crystal  symmetry  case  functional  remark  result
nickel disulfide (NiS$_{2}$)  Pnnm  (100) slab, slab thickness = 18.1 Å  DFT-HSE06  doubtful: it includes the strain energy of another functional's geometry  surface energy 0.5 J/m²
Zn3SSeTe  Imm2  (100) slab, 6.1 Å thin film  HSE06@PBE  -  theoretical smallest direct gap 2.397 eV